First-principles data

- W2Tl2O7 (space group P21/c), (010) face: DFT-r2SCAN adsorption energy of H2O -0.64 eV
- Ba3O4 (space group P4/nmm), (001) face: DFT-r2SCAN adsorption energy of H2O -0.51 eV